Calculated properties

- alpha-quartz SiO2, O self-interstitial next to an O self-interstitial, charge 0, spin 1, about C1 symmetry, nucleus: O with 2 Si at 1.62 to 1.63 Å, 3.48 Å from the atom with the most spin: r2SCAN on HSE06 geometries (remark: in a test radical the isotropic part was over 25% off the all-electron value) Fermi contact hyperfine coupling a_iso of ¹⁷O -2.46 MHz, ¹⁷O axial hyperfine parameter b with A∥ = a + 2b -1.64 MHz
- monoclinic HfO2 (P21/c), S on O's site, charge +3, spin 1/2, on the O site with 3 Hf at a mean 2.08 Å, about C1 symmetry, nucleus: O with 1 S at 1.98 Å and 3 Hf at 2.12 to 2.20 Å, 1.98 Å from the atom with the most spin: PBEsol on HSE06 geometries (remark: this charge is never the stable one) Fermi contact hyperfine coupling a_iso of ¹⁷O -28.3 MHz, ¹⁷O axial hyperfine parameter b with A∥ = a + 2b -19.4 MHz, ¹⁷O NQCC -4.34 MHz, net unpaired spin inside the atomic Voronoi polyhedron 0.126 electrons
- α-Al2O3 (R-3c, rhombohedral), Al self-interstitial, charge +2, spin 1/2, about C3 symmetry, nucleus: O with 4 Al at 1.83 to 2.01 Å, 2.29 Å from the atom with the most spin, mean of 3 alike: DD-PBE0 on HSE06 geometries (remark: this charge is never the stable one) Fermi contact hyperfine coupling a_iso of ¹⁷O -179 MHz, ¹⁷O axial hyperfine parameter b with A∥ = a + 2b -17.2 MHz, ¹⁷O NQCC -1.42 MHz, net unpaired spin inside the atomic Voronoi polyhedron 0.120 electrons